Within r2SCAN+rVV10, C22H24N2O8 (P-1) is found to have an electron density-of-states effective mass of 7.3 mₑ, a conduction band effective density of states N<sub>c</sub> at 300 K of 5e+20 cm^-3, an E<sub>CB2</sub> − E<sub>CB1</sub> of 1.89 eV, a m<sub>h</sub> of 6.4 mₑ, a hole DOS mass m<sub>dh</sub> of 5.9 mₑ and an effective density of states in the valence band at 300 K of 3.6e+20 cm^-3.
cubic MgZrRuPt (F-43m) was studied in r²SCAN, where its heat of formation equals -0.76 eV per atom.